First-principles data

Zr6Hf3N (Cmc2_1), (061) facet, slab: large by BEEF-vdW, on RPBE's structures => adsorption energy ΔE_F calculated with the BEEF-vdW functional -3.024 eV